Computed values

the product complex of the gas-phase ligand exchange RuF5 + SiH(CH3)3 → RuHF4 + SiF(CH3)3, quartet; PBE0-D3(BJ)//ωB97X-D3(BJ) (remark: not checked against measurements); enthalpy relative to the separated reactants at 298 K -268.6 kJ mol⁻¹
product complex of the gas-phase ligand exchange GeH4 + Al(N(CH3)2)3 → GeH3N(CH3)2 + AlH(N(CH3)2)2, calculated as a singlet; PBE0-D3(BJ)//ωB97X-D3(BJ) (remark: not checked against measurements); enthalpy relative to the separated reactants at 298 K -27.8 kJ mol⁻¹
product complex (PC) for the ligand exchange NbF5(g) + SiCl(CH3)3(g) → NbClF4(g) + SiF(CH3)3(g), calculated as a singlet; ωB97M-V//ωB97X-D3(BJ) (remark: not checked against measurements); enthalpy relative to the separated reactants at 298 K -66.6 kJ mol⁻¹
intermediate of the gas-phase ligand exchange Cu(P(CH3)3)Cp + Al(CH3)3 → Cu(P(CH3)3)(CH3) + Al(CH3)2Cp, singlet spin state, old bonds retained alongside the new; r2SCAN-D4//ωB97X-D3(BJ) (remark: not checked against measurements); enthalpy relative to the separated reactants at 298 K -55.8 kJ mol⁻¹
reaction intermediate of MoBr4 + AlI3 → MoBr3I + AlBrI2 (ligand exchange, gas phase), triplet spin state, new bonds formed and old bonds not yet broken; PBE0-D3(BJ)//ωB97X-D3(BJ) (remark: not checked against measurements); enthalpy relative to the separated reactants at 298 K -81.3 kJ mol⁻¹
reactant complex of the gas-phase protolysis TaH3Cp2 + CH3CH2OH → TaH2(CH3CH2O)Cp2 + H2, calculated as a singlet; PW6B95-D3(BJ)//ωB97X-D3(BJ) (remark: not checked against measurements); enthalpy relative to the separated reactants at 298 K -27.2 kJ mol⁻¹
reactant complex for gas-phase oxidative addition of NH3 to RhH(PF3)3 to give RhH2(NH2)(PF3)3, calculated as a singlet; r2SCAN-D4//ωB97X-D3(BJ) (remark: not checked against measurements); enthalpy relative to the separated reactants at 298 K -93.4 kJ mol⁻¹
the product complex of the gas-phase ligand exchange Ti(CH3)2Cp2 + BH3 → TiH(CH3)Cp2 + BH2CH3, singlet; ωB97M-V//ωB97X-D3(BJ) (remark: not checked against measurements); enthalpy relative to the separated reactants at 298 K -168.1 kJ mol⁻¹